formula, symmetry, theory, result
Mo₃Rh₂Pt₂, P1̄, DFT (r2SCAN), mean Bader atomic volume of molybdenum 13.3 Å^3; mean Bader atomic volume of rhodium 14.9 Å^3; mean Bader atomic volume of platinum 17.0 Å^3
Bi₄GeS₇, Cm, r2SCAN+rVV10, electron effective mass along b 0.16 m_0; conduction-band effective mass at 2° from the a axis 0.23 m_0; effective mass of electrons at an angle of 2° to the normal of the ab plane 1.8 m_0
Ti3Fe3Ge2Si, P-62m, DFT (r2SCAN), compression modulus 149 GPa
Cu3AuZn2, C2/c, DFT (r2SCAN), wavelength of the dip in reflectivity 420 nm; reflectance at the dip 47 %
Cs2TlVBr6, Fm-3m, r2SCAN+U+rVV10 shifted to the HSE06 gap, direct-transition absorption coefficient α(589 nm) 0.00 per μm; η_max of an ideal 0.5 μm thick solar cell (direct transitions only) 6.2 %
SrNbV2O8, P-3m1, r2SCAN+U, width of the hyperbolic frequency range 0.14 eV; mean interband ε″ (800–2500 nm) 3.9
Bi₃CoO₇, Ama2, r2SCAN+U, net magnetization 0.0 μB/atom
W₂Mn₃Fe, R3̄m, DFT (r2SCAN), Drude plasma frequency 1.65 eV; root-mean-square Fermi velocity 1.40 ×10⁵ m/s; ρ0 × λ 27.3 ×10⁻¹⁶ Ω m²; minimum plasma energy ħω_p 1.63 eV; maximum Drude plasma frequency 1.68 eV; ρλ product along the best axis 26.8 ×10⁻¹⁶ Ω m²
AgAlBr₄, P4̄2c, r2SCAN+rVV10, Vzz at the Ag nucleus -0.39 ×10²¹ V/m²; Ag quadrupolar asymmetry parameter ηQ 0.00; Vzz at the Al nucleus -0.63 ×10²¹ V/m²; Al quadrupolar asymmetry parameter ηQ 0.12; magnitude of CQ(Al) 2.23 MHz; frequency of the uppermost Al NQR line 0.668 MHz
C₁₀H₁₈P₂Sn, C2/c, r2SCAN+rVV10, P 3p electron count per atom (filled states) 3.1; centroid of the occupied P 3p PDOS (E_VBM = 0) -2.74 eV; H 1s electron count per atom (filled states) 0.6; centroid of the occupied H 1s PDOS (E_VBM = 0) -5.00 eV
C11H17ClO2, P-1, r2SCAN+rVV10 shifted to the HSE06 gap, direct-transition absorption onset at α = 1 × 10⁴ cm⁻¹ 5.64 eV; computed offset of the absorption onset above the band gap 0.05 eV; direct-transition absorption onset at α = 10 × 10⁴ cm⁻¹ 5.65 eV; direct-transition absorption coefficient α(589 nm) 0.00 per μm; η_max of an ideal 0.5 μm thick solar cell (direct transitions only) 0.0 %
Rb₃BaMn₂F₉, P3̄m1, r2SCAN+U shifted to the HSE06 gap, zero-frequency electronic refractive index 1.47; ε_inf 2.17; n at 589 nm 1.48; static electronic birefringence 0.011; optical anisotropy Δn (589 nm) 0.011; Abbe number 78